Simulation summary

Q: What does SCAN give for the ordered In₀.₅Ga₀.₅Sb(112̄0) surface (space group No. 156) (4.5 Å thin film) (remark: doubtful: it includes the strain energy of another functional's geometry)?
A: The surface energy σ is 0.37 J/m².

Task: estimate the AM05 result for the (111) surface of bcc Fe (space group Im-3m) (8.9 Å film).
Answer: work function Φ 3.55 eV
When it is measured, the work function is 4.81 eV (bcc, single crystal, (111) face, photoemission).

Q: What does PBE+D3(BJ) give for InPN₂ (space group No. 156)?
A: The calculated energy band gap is 0.00 eV.

Q: What does GGA-PBEsol give for a sheet of ZrTiP2Cl2?
A: The calculated largest energy gap near the Fermi level is 1.470 eV and the calculated E_gap (HOMO-LUMO) is 1.470 eV.